Calculated properties

[VASP (PBEsol with hybrid band edges)] WSe2 with 30% WS2, doped with 10^19.7 cm⁻³ Nb, grown at 950 °C with anion share 0.7: log10 p (cm^-3) = 18.77, chemical potential excess over saturation = -0.581 eV
[HSE06 defect energies with mass action] WSe2, doped with 10^19.83 cm⁻³ Nb, grown at 900 °C with anion share 0.3 and 10^−3.5 bar of hydrogen, annealed at 425 °C: log10 p (cm^-3) = 19.04, chemical potential excess over saturation = -0.645 eV
[our DFT code (r2SCAN)] boron-doped silicon with a dopant concentration of 10^18.8 cm⁻³, grown at 1200 °C under a hydrogen partial pressure of 10^0 bar: log10 p (cm^-3) = 18.80, thermal ionisation energy of the acceptor = 0.0274 eV, chemical potential excess over saturation = -0.489 eV
[VASP (PBEsol with hybrid band edges)] 10^18.8 cm⁻³ Na-doped SnS from growth at 700 °C and anion share 1: log10 p (cm^-3) = 19.88, thermal ionisation energy of the acceptor = 0.00140 eV, decimal logarithm of the compensation charge density in cm⁻³ = 14.68, chemical potential excess over saturation = -0.539 eV
[VASP (PBEsol with hybrid band edges)] 10^19.65 cm⁻³ Na-doped SnSe from growth at 700 °C and anion share 1: log10 p (cm^-3) = 19.87, decimal logarithm of the compensation charge density in cm⁻³ = 16.1, chemical potential excess over saturation = -0.310 eV
[VASP (PBEsol with hybrid band edges)] 10^18.45 cm⁻³ Be-doped GaAs from growth at 830 °C and anion share 0.4: log10 p (cm^-3) = 18.45, decimal logarithm of the compensation charge density in cm⁻³ = 14.24, chemical potential excess over saturation = -0.647 eV
[VASP (PBEsol)] WS2, doped with 10^20.5 cm⁻³ Nb, grown at 1100 °C with anion share 0.8: log10 p (cm^-3) = 20.50, log₁₀ solid solubility (cm⁻³) = 20.93, chemical potential excess over saturation = -0.327 eV
[VASP (PBEsol)] 15% ZnTe-alloyed MgTe grown at T = 720 °C and anion share 1 with doping levels of 10^16.12 cm⁻³ (Na) and 10^16 cm⁻³ (Cl): log10 p (cm^-3) = 16.17, log₁₀ solid solubility (cm⁻³) = 19.02, chemical potential excess over saturation = -0.136 eV
[our DFT code (r2SCAN)] InAs–47% GaAs solid solution with 10^17.3 cm⁻³ Be doping, grown at 500 °C (anion share 0.7): log10 p (cm^-3) = 17.27, thermal ionisation energy of the acceptor = 0.0173 eV, chemical potential excess over saturation = -0.503 eV
[our DFT code (r2SCAN)] zinc-doped CuGaO2 with a dopant concentration of 10^18.5 cm⁻³, grown at 1100 °C with anion and copper shares of 1 and 0.5 respectively: log10 p (cm^-3) = 20.16, decimal logarithm of the compensation charge density in cm⁻³ = 16.17, chemical potential excess over saturation = -0.702 eV
[our DFT code (r2SCAN)] solid solution of 15 mol% MoSe2 in WSe2, Nb-doped at a level of 10^20.5 cm⁻³, grown under hydrogen (10^−3 bar, 850 °C, anion share 0.6) and thermally annealed at 775 °C: log10 p (cm^-3) = 20.50, log₁₀ solid solubility (cm⁻³) = 20.89, chemical potential excess over saturation = -0.222 eV
[our DFT code (r2SCAN)] 10^16.5 cm⁻³ N-doped ZnTe from growth at 900 °C and anion share 0: log10 p (cm^-3) = 17.47, decimal logarithm of the compensation charge density in cm⁻³ = 12.82
[HSE (33% exact exchange) defect energies in mass action] 10^18.24 cm⁻³ Zn-doped GaAs from growth at 420 °C and anion share 0.6: log10 p (cm^-3) = 18.19, chemical potential excess over saturation = -0.224 eV
[HSE06 defect energies in mass action] hexagonal 4H-SiC with Ga at a doping level of 10^18.6 cm⁻³ (growth conditions: 1600 °C, anion share 1): log10 p (cm^-3) = 16.68, decimal logarithm of the compensation charge density in cm⁻³ = 13.92, chemical potential excess over saturation = 0.0588 eV
[our DFT code (r2SCAN)] 10^19.3 cm⁻³ P-doped ZnTe from growth at 1000 °C and anion share 0.4: log10 p (cm^-3) = 19.30, thermal ionisation energy of the acceptor = 0.0447 eV, decimal logarithm of the compensation charge density in cm⁻³ = 13.31, chemical potential excess over saturation = -0.524 eV
[VASP (PBEsol with hybrid band edges)] silicon containing 10^17.5 In atoms/cm³ and 10^20 Sn atoms/cm³ as grown in a 10^−3 bar hydrogen ambient at 1000 °C: log10 p (cm^-3) = 17.24, thermal ionisation energy of the acceptor = 0.0977 eV, log₁₀ solid solubility (cm⁻³) = 16.79, chemical potential excess over saturation = 0.181 eV
[our DFT code (r2SCAN)] hexagonal 4H-SiC with Al at a doping level of 10^20.2 cm⁻³ (growth conditions: 2000 °C, anion share 0.7): log10 p (cm^-3) = 19.77, decimal logarithm of the compensation charge density in cm⁻³ = 16.07, chemical potential excess over saturation = -0.237 eV
[our DFT code (r2SCAN)] ZnTe, doped with 10^19.9 cm⁻³ As, grown at 1000 °C with anion share 0.2: log10 p (cm^-3) = 19.90, log₁₀ solid solubility (cm⁻³) = 20.50, chemical potential excess over saturation = -0.361 eV
[VASP (PBEsol with hybrid band edges)] MgTe with 48% ZnTe, doped with 10^18 cm⁻³ Li, grown at 500 °C with anion share 1: log10 p (cm^-3) = 14.56, decimal logarithm of the compensation charge density in cm⁻³ = 17.64, chemical potential excess over saturation = -0.218 eV
[our DFT code (r2SCAN)] 10^20.6 cm⁻³ Li-doped CdTe from growth at 1000 °C and anion share 0.9: log10 p (cm^-3) = 20.14, thermal ionisation energy of the acceptor = 0.0498 eV, decimal logarithm of the compensation charge density in cm⁻³ = 19.78, log₁₀ solid solubility (cm⁻³) = 21.39, chemical potential excess over saturation = -0.137 eV
[our DFT code (r2SCAN)] SnO grown in a hydrogen ambient (10^−2.5 bar, 295 °C, anion share 1) with Na at a doping level of 10^17.9 cm⁻³ and given a post-growth anneal at 275 °C (remark: hydrogen from H2 or its compound with the anion, whichever gives it the lower chemical potential): log10 p (cm^-3) = 19.35, thermal ionisation energy of the acceptor = 0.0606 eV, log₁₀ solid solubility (cm⁻³) = 19.11, chemical potential excess over saturation = -0.156 eV
[VASP (PBEsol)] magnesium-doped CuInS2 with a dopant concentration of 10^19 cm⁻³, grown at 850 °C with anion and copper shares of 1 and 1 respectively: log10 p (cm^-3) = 20.62, decimal logarithm of the compensation charge density in cm⁻³ = 18.16, log₁₀ solid solubility (cm⁻³) = 20.46, chemical potential excess over saturation = -0.343 eV
[VASP (PBEsol with hybrid band edges)] 10^19.6 cm⁻³ Zn-doped GaSb from growth at 400 °C and anion share 0: log10 p (cm^-3) = 19.60, decimal logarithm of the compensation charge density in cm⁻³ = 15.19, log₁₀ solid solubility (cm⁻³) = 19.64, chemical potential excess over saturation = -0.0140 eV
[our DFT code (r2SCAN)] GaSe, doped with 10^15.3 cm⁻³ Cd, grown at 600 °C with anion share 1: log10 p (cm^-3) = 15.28, thermal ionisation energy of the acceptor = 0.124 eV, log₁₀ solid solubility (cm⁻³) = 16.76, chemical potential excess over saturation = -0.349 eV